Calculated properties

formula; symmetry; method; average DOS within approximately ±0.2 eV of the Fermi level [states/eV per atom]
orthorhombic Pd-Cd compound PdCd; Pnma, no. 62; GGA-PBEsol; 0.395